First-principles data

formula & space group & method & long-wavelength index of refraction & electronic contribution to the dielectric constant & real part of the complex refractive index at 589 nm & double refraction at long wavelengths & birefringence value (Δn) at λ = 589 nm & direct absorption edge (α = 1 μm⁻¹) [eV] \\
\hline
orthorhombic I$_2$InTl & #38 & r²SCAN+rVV10 shifted to the HSE06 gap & 2.74 & 7.52 & 3.22 & 0.133 & 0.354 & 2.01 \\